Calculated properties

Pt5Ga in #65 was studied in PET-OMAD-S (machine-learned potential), where its incompressibility equals 241 GPa.